{"formula": "InGaZnO4 (amorphous, low density, 4.75 g/cm³)", "case": "O atom (bonded to 3 Ga; 2.63 Å from the defect) at an O vacancy holding one H (charge -1; as H on metal; the missing O was bonded to 2 In and 1 Ga; nearest metals Ga at 1.8 Å, In at 2.2 Å, Zn at 2.7 Å, Ga at 3.0 Å and In at 3.2 Å)", "xc": "r²SCAN", "remark": "such values missed their lab check; a learned potential made the glass; it may ionize in a larger cell; metals trap two of the electrons, and in HSE06 such forms are almost never as stable as charge +1", "quadrupole coupling C_Q of ¹⁷O [MHz]": 5.89, "field-gradient asymmetry η": 0.39}